Simulation summary

Compound; Space group; Case; Functional; Remark; Result
monoclinic HfO2; P21/c; Tc on Hf's site, net spin 2 μB at charge +1 and 3 μB at charge 0; r2SCAN meta-GGA; -; "ΔQ (+1/0) 3.38 amu^½ Å; maximum ionic displacement between the +1 and 0 charge states 0.34 Å"
Si; -; tin–vacancy pair, μ_tot(q = +1) = 1 μB, μ_tot(q = 0) = 2 μB; HISS; "it has rearranged away from the named sites; the spin is unsure"; "ΔQ (+1/0) 2.63 amu^½ Å; maximum ionic displacement between the +1 and 0 charge states 0.23 Å"
monoclinic ZrO2; -; rhenium dopant on a zirconium site, μ_tot(q = -2) = 1 μB, μ_tot(q = -3) = 0 μB; DD-r2SCAN; "one charge is never the lowest (negative U); the spin is unsure"; "ΔQ (-2/-3) 7.60 amu^½ Å; maximum ionic displacement between the -2 and -3 charge states 0.90 Å"
InGaZnO4; P2/m; vacancy of O next to a vacancy of Zn, with its cations ordered, on the O site with 2 Ga + 2 Zn neighbours at a mean 1.99 Å, net spin 1 μB at charge +1 and 0 μB at charge 0; DD-r2SCAN; one charge is never the lowest (negative U); "ΔQ (+1/0) 2.76 amu^½ Å; maximum ionic displacement between the +1 and 0 charge states 0.12 Å"
beta-Si3N4; -; nitrogen interstitial, M_tot = 0 μ_B at q = -1, M_tot = 1 μ_B at q = -2, metastable state at q = -1; DD-r2SCAN; one charge is never the lowest (negative U); "ΔQ (-1/-2) 3.46 amu^½ Å; maximum ionic displacement between the -1 and -2 charge states 0.49 Å"
interstitial H near the interface of SiO2 on the polar faces of 4H-SiC; -; 1.6 Å into the amorphous SiO2 from interface 1, the Si face, (0001), of 4H-SiC against SiO2, bonded to 1 O at charge +1, bonded to 1 Si at charge -1; HSE06 hybrid DFT; "one site in one model; its depth differs with its charge; this method missed its lab check; includes rebonding"; ΔQ (+1/-1) 6.0 amu^½ Å
zinc-blende SiGe; F-43m; Se on Si's site, an ordered alloy, net spin 1 μB at charge +1 and 0 μB at charge 0; HISS; -; "ΔQ (+1/0) 0.52 amu^½ Å; maximum ionic displacement between the +1 and 0 charge states 0.01 Å"
diamond-cubic Ge; Fd-3m; Ni on Ge's site, net spin 1 μB at charge -1 and 2 μB at charge -2; r2SCAN meta-GGA; the spin is unsure; "ΔQ (-1/-2) 1.66 amu^½ Å; maximum ionic displacement between the -1 and -2 charge states 0.06 Å"